Relaxed structures from a DFT study of interstitial H at the 30° Shockley partial in C (Fd-3m)

They can include metastable forms and reference structures, such as a clean host or a free molecule. Learned potentials proposed many of the starting structures, and made any amorphous part.

The defect in the perfect supercell (C576H, net moment 1 μB), relaxed in r2SCAN:
577
Lattice="13.0796 -12.3316 0 13.0796 12.3316 0 0 0 10.0687" pbc="T T T"
C 13.079 -10.791 0
C 14.533 -10.276 0
C 14.533 -8.735 -0.001
C 11.626 -8.222 -0.001
C 7.267 -6.679 0
C 8.72 -6.166 -0.001
C 8.72 -4.624 0
C 5.814 -4.11 0.001
C 10.172 -4.111 -0.001
C 5.814 -2.568 0.001
C 10.173 -2.569 0
C 23.247 -2.583 0.009
C 2.908 -2.055 0.002
C 7.267 -2.055 0.001
C 11.626 -2.056 -0.001
C 2.907 -0.513 0.002
C 7.267 -0.513 0.002
C 11.626 -0.515 0.001
C 24.704 -0.517 0.001
C 0 -0.002 0.001
C 4.361 0.001 0.001
C 8.72 0 0.002
C 13.079 0 0
C 4.361 1.543 0.001
C 8.721 1.541 0.003
C 13.08 1.54 0.002
C 5.815 2.057 0.001
C 10.175 2.053 0.004
C 14.533 2.055 0.001
C 5.816 3.6 0.001
C 10.178 3.592 0.009
C 14.535 3.596 0.003
C 7.271 4.115 0.004
C 11.631 4.107 0.008
C 15.988 4.111 0.001
C 11.634 5.647 0.012
C 7.278 5.662 0.009
C 15.988 5.652 0.003
C 13.085 6.164 0.008
C 17.441 6.167 0.002
C 13.086 7.705 0.01
C 17.441 7.708 0.002
C 14.537 8.221 0.004
C 14.534 9.762 0.003
C 11.624 10.271 0.004
C 8.757 6.126 0.063
C 10.223 8.2 0.063
C 8.893 7.586 0.292
C 18.166 -2.055 1.25
C 12.353 -10.277 1.258
C 12.353 -8.735 1.258
C 16.714 -8.734 1.258
C 9.446 -8.221 1.257
C 13.806 -8.221 1.257
C 9.446 -6.68 1.258
C 13.806 -6.68 1.256
C 18.169 -6.678 1.257
C 6.541 -6.165 1.259
C 10.899 -6.166 1.257
C 15.26 -6.165 1.255
C 6.541 -4.624 1.259
C 10.899 -4.625 1.258
C 15.259 -4.624 1.253
C 19.635 -4.63 1.251
C 7.993 -4.11 1.259
C 12.352 -4.111 1.257
C 16.714 -4.11 1.251
C 21.102 -4.131 1.323
C 3.635 -2.568 1.261
C 7.993 -2.569 1.259
C 12.352 -2.57 1.257
C 16.712 -2.568 1.252
C 21.083 -2.582 1.251
C 5.087 -2.054 1.26
C 9.446 -2.056 1.259
C 13.805 -2.055 1.256
C 22.528 -2.06 1.26
C 0.728 -0.514 1.26
C 5.087 -0.513 1.26
C 9.447 -0.514 1.26
C 13.806 -0.514 1.257
C 18.165 -0.513 1.252
C 22.526 -0.517 1.257
C 2.181 0.001 1.26
C 6.54 0 1.26
C 10.9 -0.002 1.26
C 15.259 0.001 1.256
C 19.619 -0.001 1.251
C 23.979 -0.002 1.258
C 2.181 1.542 1.259
C 6.541 1.541 1.26
C 10.902 1.538 1.263
C 15.26 1.542 1.258
C 19.619 1.542 1.254
C 23.979 1.54 1.258
C 3.634 2.056 1.259
C 7.994 2.053 1.262
C 12.355 2.053 1.262
C 16.713 2.056 1.257
C 21.073 2.055 1.255
C 7.997 3.593 1.266
C 12.357 3.593 1.266
C 16.714 3.598 1.259
C 21.073 3.597 1.257
C 5.088 4.112 1.258
C 9.46 4.086 1.283
C 13.81 4.109 1.263
C 18.167 4.112 1.258
C 9.47 5.606 1.299
C 13.812 5.65 1.266
C 18.167 5.653 1.259
C 6.545 6.166 1.26
C 10.921 6.151 1.283
C 15.263 6.166 1.263
C 10.952 7.701 1.299
C 15.264 7.707 1.264
C 12.381 8.217 1.283
C 16.716 8.222 1.261
C 12.359 9.761 1.266
C 13.809 10.277 1.262
C 13.08 -10.79 2.517
C 14.533 -10.276 2.517
C 10.173 -8.735 2.516
C 14.533 -8.735 2.516
C 11.626 -8.221 2.516
C 15.987 -8.22 2.516
C 7.267 -6.679 2.517
C 11.626 -6.68 2.515
C 15.986 -6.679 2.514
C 8.72 -6.166 2.517
C 13.079 -6.166 2.515
C 17.44 -6.165 2.513
C 8.72 -4.624 2.517
C 13.078 -4.625 2.514
C 17.44 -4.624 2.509
C 5.814 -4.11 2.519
C 10.172 -4.111 2.516
C 14.531 -4.11 2.512
C 18.896 -4.111 2.506
C 5.814 -2.569 2.519
C 10.172 -2.569 2.517
C 14.531 -2.569 2.513
C 18.894 -2.569 2.507
C 23.258 -2.571 2.524
C 2.909 -2.054 2.52
C 7.267 -2.055 2.518
C 11.625 -2.056 2.517
C 15.984 -2.054 2.511
C 20.348 -2.058 2.506
C 2.908 -0.513 2.519
C 7.267 -0.514 2.519
C 11.626 -0.515 2.518
C 15.985 -0.513 2.513
C 20.346 -0.515 2.509
C 24.707 -0.514 2.518
C 0.001 0 2.518
C 4.361 0.001 2.518
C 8.72 -0.001 2.52
C 13.079 -0.001 2.517
C 17.438 0.001 2.511
C 21.799 -0.001 2.513
C 4.361 1.542 2.518
C 8.721 1.539 2.522
C 13.081 1.54 2.52
C 17.439 1.543 2.514
C 21.799 1.541 2.514
C 10.178 2.047 2.527
C 5.814 2.055 2.519
C 14.534 2.055 2.518
C 18.892 2.057 2.513
C 23.253 2.055 2.515
C 5.814 3.596 2.518
C 10.181 3.58 2.533
C 14.535 3.596 2.521
C 18.893 3.598 2.515
C 7.269 4.108 2.522
C 11.634 4.103 2.529
C 15.988 4.111 2.519
C 20.346 4.111 2.515
C 7.27 5.648 2.524
C 11.64 5.643 2.534
C 15.989 5.652 2.521
C 8.728 6.152 2.543
C 13.09 6.162 2.529
C 17.441 6.167 2.519
C 13.099 7.706 2.533
C 17.442 7.708 2.52
C 10.19 8.219 2.543
C 14.544 8.22 2.527
C 14.537 9.763 2.522
C 11.63 10.276 2.522
C 8.727 7.702 2.569
C 12.353 -10.276 3.775
C 12.353 -8.735 3.775
C 16.713 -8.735 3.775
C 9.446 -8.221 3.774
C 13.806 -8.221 3.774
C 9.446 -6.679 3.775
C 13.805 -6.68 3.773
C 18.165 -6.68 3.773
C 6.541 -6.165 3.776
C 10.899 -6.166 3.774
C 15.258 -6.166 3.772
C 6.541 -4.624 3.777
C 10.899 -4.625 3.774
C 15.256 -4.624 3.769
C 19.618 -4.625 3.769
C 7.993 -4.11 3.776
C 12.351 -4.111 3.773
C 16.709 -4.11 3.766
C 21.076 -4.112 3.788
C 3.635 -2.568 3.779
C 7.993 -2.569 3.777
C 12.351 -2.57 3.774
C 16.71 -2.568 3.767
C 21.073 -2.567 3.769
C 5.088 -2.054 3.778
C 9.446 -2.056 3.777
C 13.804 -2.055 3.772
C 18.163 -2.053 3.765
C 22.527 -2.054 3.775
C 0.728 -0.513 3.778
C 5.087 -0.513 3.777
C 9.447 -0.515 3.778
C 13.805 -0.514 3.774
C 18.164 -0.511 3.768
C 22.526 -0.513 3.773
C 2.181 0.001 3.777
C 6.54 0 3.778
C 10.901 -0.003 3.779
C 15.258 0.001 3.772
C 19.618 0.003 3.766
C 23.98 0 3.775
C 2.18 1.542 3.776
C 6.54 1.541 3.778
C 10.902 1.536 3.782
C 15.259 1.542 3.775
C 19.618 1.544 3.77
C 23.98 1.542 3.775
C 3.634 2.056 3.776
C 7.994 2.053 3.78
C 12.355 2.052 3.781
C 16.712 2.057 3.773
C 21.072 2.057 3.772
C 7.995 3.594 3.782
C 12.357 3.593 3.784
C 16.714 3.598 3.776
C 21.073 3.598 3.773
C 5.087 4.111 3.776
C 9.451 4.103 3.788
C 13.81 4.109 3.782
C 18.166 4.113 3.775
C 9.452 5.643 3.793
C 13.812 5.65 3.784
C 18.167 5.653 3.776
C 6.539 6.165 3.775
C 10.906 6.162 3.789
C 15.264 6.166 3.782
C 10.91 7.706 3.793
C 15.266 7.707 3.783
C 12.363 8.22 3.788
C 16.717 8.222 3.78
C 12.357 9.762 3.782
C 13.809 10.277 3.78
C 13.08 -10.79 5.034
C 14.533 -10.276 5.034
C 10.173 -8.734 5.033
C 14.532 -8.735 5.033
C 11.626 -8.221 5.033
C 15.985 -8.221 5.033
C 7.267 -6.679 5.034
C 11.626 -6.68 5.033
C 15.984 -6.68 5.031
C 8.72 -6.165 5.034
C 13.078 -6.166 5.032
C 17.436 -6.165 5.029
C 8.72 -4.624 5.034
C 13.076 -4.624 5.03
C 17.43 -4.623 5.023
C 5.815 -4.11 5.036
C 10.172 -4.111 5.034
C 14.527 -4.11 5.027
C 18.882 -4.109 5.018
C 5.814 -2.568 5.036
C 10.172 -2.569 5.035
C 14.529 -2.568 5.029
C 18.887 -2.565 5.021
C 23.254 -2.567 5.035
C 2.908 -2.055 5.038
C 7.267 -2.055 5.036
C 11.626 -2.056 5.034
C 15.98 -2.053 5.026
C 20.341 -2.046 5.018
C 2.907 -0.513 5.036
C 7.267 -0.514 5.036
C 11.626 -0.516 5.036
C 15.983 -0.512 5.029
C 20.342 -0.506 5.023
C 24.706 -0.513 5.035
C 0 0 5.035
C 4.36 0.001 5.036
C 8.72 -0.001 5.037
C 13.079 -0.001 5.035
C 17.435 0.005 5.026
C 21.798 0.004 5.029
C 4.36 1.542 5.035
C 8.721 1.541 5.039
C 13.081 1.54 5.037
C 17.438 1.545 5.03
C 21.799 1.544 5.031
C 5.813 2.056 5.036
C 10.175 2.053 5.041
C 14.534 2.055 5.036
C 18.891 2.061 5.028
C 23.253 2.056 5.033
C 5.813 3.597 5.035
C 10.175 3.594 5.044
C 14.535 3.596 5.038
C 18.892 3.6 5.031
C 7.267 4.11 5.037
C 11.629 4.109 5.043
C 15.988 4.111 5.036
C 20.346 4.112 5.032
C 7.266 5.651 5.035
C 11.629 5.651 5.046
C 15.989 5.652 5.038
C 8.72 6.165 5.042
C 13.083 6.165 5.043
C 17.442 6.167 5.037
C 8.717 7.709 5.023
C 13.084 7.707 5.045
C 17.442 7.708 5.038
C 10.175 8.222 5.042
C 14.537 8.221 5.042
C 14.535 9.763 5.039
C 11.628 10.277 5.037
C 21.066 -4.105 6.242
C 12.353 -10.276 6.293
C 12.353 -8.735 6.292
C 16.712 -8.734 6.292
C 9.447 -8.22 6.292
C 13.806 -8.221 6.292
C 9.447 -6.679 6.292
C 13.804 -6.68 6.29
C 18.163 -6.679 6.288
C 6.541 -6.165 6.293
C 10.899 -6.166 6.292
C 15.256 -6.166 6.288
C 19.614 -6.164 6.287
C 6.541 -4.624 6.294
C 10.899 -4.624 6.292
C 15.249 -4.623 6.283
C 19.603 -4.621 6.267
C 7.994 -4.11 6.294
C 12.351 -4.111 6.291
C 16.694 -4.109 6.277
C 3.634 -2.568 6.296
C 7.993 -2.569 6.294
C 12.351 -2.57 6.292
C 16.703 -2.565 6.281
C 21.065 -2.554 6.267
C 5.087 -2.054 6.295
C 9.446 -2.055 6.294
C 13.804 -2.055 6.29
C 22.523 -2.051 6.287
C 18.153 -2.046 6.277
C 0.727 -0.514 6.295
C 5.087 -0.513 6.295
C 9.447 -0.514 6.295
C 13.805 -0.514 6.292
C 18.159 -0.505 6.282
C 22.524 -0.51 6.288
C 2.18 0 6.295
C 6.54 0.001 6.295
C 10.9 -0.001 6.295
C 15.258 0.001 6.29
C 19.612 0.017 6.278
C 23.979 0.001 6.292
C 2.18 1.542 6.293
C 6.54 1.542 6.295
C 10.9 1.541 6.298
C 15.259 1.542 6.292
C 23.979 1.542 6.292
C 19.615 1.551 6.284
C 3.633 2.056 6.293
C 7.994 2.056 6.297
C 12.354 2.054 6.297
C 16.712 2.057 6.291
C 21.072 2.059 6.289
C 7.994 3.598 6.297
C 12.355 3.596 6.3
C 16.713 3.598 6.293
C 21.073 3.599 6.291
C 5.086 4.111 6.292
C 9.447 4.112 6.302
C 13.808 4.11 6.298
C 18.166 4.112 6.292
C 9.445 5.655 6.304
C 13.808 5.652 6.3
C 18.167 5.653 6.294
C 10.899 6.167 6.304
C 15.262 6.166 6.298
C 10.897 7.708 6.304
C 15.262 7.708 6.299
C 12.352 8.221 6.302
C 16.715 8.222 6.297
C 12.353 9.762 6.298
C 13.807 10.276 6.297
C 15.984 -6.68 7.548
C 13.079 -6.166 7.55
C 17.434 -6.163 7.544
C 13.077 -4.624 7.549
C 17.412 -4.62 7.528
C 14.529 -4.11 7.547
C 18.841 -4.104 7.512
C 14.53 -2.568 7.548
C 18.872 -2.554 7.528
C 15.981 -2.053 7.545
C 20.323 -2.009 7.512
C 15.983 -0.512 7.547
C 20.333 -0.489 7.528
C 17.436 0.004 7.545
C 21.796 0.004 7.544
C 17.438 1.544 7.548
C 21.799 1.544 7.548
C 18.891 2.059 7.548
C 8.691 7.728 7.488
C 13.079 -10.791 7.552
C 14.533 -10.276 7.552
C 10.173 -8.735 7.55
C 14.532 -8.735 7.551
C 11.626 -8.221 7.551
C 15.985 -8.221 7.55
C 7.267 -6.679 7.551
C 11.626 -6.68 7.55
C 8.72 -6.165 7.551
C 8.72 -4.624 7.552
C 5.814 -4.11 7.553
C 10.173 -4.111 7.551
C 5.814 -2.568 7.553
C 10.173 -2.569 7.552
C 23.248 -2.568 7.551
C 2.907 -2.055 7.554
C 7.267 -2.055 7.553
C 11.626 -2.056 7.551
C 2.907 -0.513 7.553
C 7.267 -0.513 7.553
C 11.626 -0.515 7.553
C 24.704 -0.515 7.552
C -0.001 -0.001 7.553
C 4.36 0.001 7.553
C 8.72 0.001 7.554
C 13.079 0 7.552
C 4.36 1.543 7.553
C 8.72 1.542 7.555
C 13.08 1.541 7.554
C 5.814 2.057 7.553
C 10.174 2.056 7.557
C 14.533 2.055 7.553
C 23.252 2.056 7.55
C 5.814 3.599 7.552
C 10.174 3.598 7.56
C 14.534 3.597 7.555
C 18.893 3.599 7.55
C 7.267 4.114 7.554
C 11.627 4.111 7.559
C 15.987 4.111 7.553
C 20.346 4.112 7.55
C 7.264 5.657 7.551
C 11.627 5.652 7.561
C 15.988 5.653 7.555
C 8.71 6.179 7.559
C 13.081 6.166 7.559
C 17.441 6.167 7.553
C 13.079 7.707 7.56
C 17.441 7.708 7.554
C 10.158 8.227 7.559
C 14.534 8.221 7.557
C 14.533 9.763 7.555
C 11.624 10.276 7.554
C 20.901 -3.989 8.521
C 19.57 -4.603 8.747
C 21.036 -2.529 8.748
C 12.352 -10.277 8.81
C 12.353 -8.736 8.809
C 16.714 -8.733 8.81
C 9.446 -8.221 8.809
C 13.806 -8.221 8.809
C 9.447 -6.68 8.809
C 13.805 -6.68 8.808
C 18.169 -6.674 8.807
C 6.541 -6.165 8.81
C 10.899 -6.166 8.809
C 15.259 -6.165 8.807
C 19.625 -6.152 8.801
C 6.541 -4.624 8.811
C 10.899 -4.625 8.809
C 15.256 -4.624 8.806
C 7.994 -4.11 8.811
C 12.352 -4.111 8.809
C 16.707 -4.108 8.801
C 3.634 -2.568 8.812
C 7.993 -2.569 8.811
C 12.352 -2.569 8.809
C 16.708 -2.567 8.803
C 5.087 -2.054 8.812
C 9.446 -2.055 8.811
C 13.805 -2.055 8.808
C 18.159 -2.05 8.798
C 22.515 -2.065 8.801
C 0.726 -0.514 8.812
C 5.087 -0.513 8.812
C 9.447 -0.514 8.812
C 13.805 -0.514 8.809
C 18.162 -0.51 8.803
C 22.522 -0.518 8.807
C 2.18 0 8.811
C 6.54 0.001 8.812
C 10.9 -0.001 8.812
C 15.258 0.001 8.808
C 19.615 0.005 8.801
C 23.977 -0.003 8.809
C 2.18 1.542 8.811
C 6.541 1.543 8.812
C 10.901 1.54 8.814
C 15.259 1.542 8.81
C 19.618 1.544 8.807
C 23.978 1.54 8.809
C 3.634 2.057 8.81
C 7.994 2.057 8.813
C 12.354 2.054 8.813
C 16.712 2.057 8.809
C 21.072 2.056 8.807
C 7.995 3.601 8.814
C 12.355 3.596 8.816
C 16.713 3.598 8.811
C 21.073 3.597 8.809
C 5.089 4.114 8.809
C 9.448 4.114 8.819
C 13.808 4.11 8.814
C 18.167 4.112 8.81
C 9.45 5.661 8.829
C 13.809 5.652 8.816
C 18.167 5.653 8.811
C 10.902 6.165 8.822
C 15.262 6.166 8.814
C 10.893 7.701 8.829
C 15.262 7.708 8.814
C 12.351 8.219 8.819
C 16.715 8.222 8.813
C 12.351 9.76 8.814
C 13.806 10.276 8.813
H 21.436 -4.367 9.44
C 10.173 -8.736 10.067
C 15.987 -8.22 10.067
C 11.626 -6.68 10.067
C 15.987 -6.678 10.066
C 13.079 -6.166 10.067
C 17.442 -6.163 10.065
C 13.078 -4.625 10.067
C 17.442 -4.622 10.06
C 14.531 -4.11 10.065
C 18.9 -4.104 10.051
C 14.531 -2.569 10.065
C 18.891 -2.568 10.057
C 15.984 -2.054 10.063
C 20.343 -2.064 10.051
C 15.985 -0.513 10.065
C 20.345 -0.517 10.061
C 17.438 0.002 10.064
C 21.798 -0.003 10.065
C 17.439 1.543 10.066
C 21.799 1.54 10.066
C 18.892 2.057 10.066
C 23.252 2.054 10.067
C 18.893 3.598 10.068
C 20.346 4.111 10.067
